DFT results

P on Te's site in ZnTe (space group F-43m) (charge -1) was studied in GGA-PBEsol, where its direction-independent on-site spring constant k of phosphorus equals 11.0 eV/Å². Within r²SCAN, a P dopant on a Se site (P$_\text{Se}$) in zinc selenide (ZnSe) (charge state -1) is found to have a direction-independent on-site spring constant k of phosphorus of 13.0 eV/Å².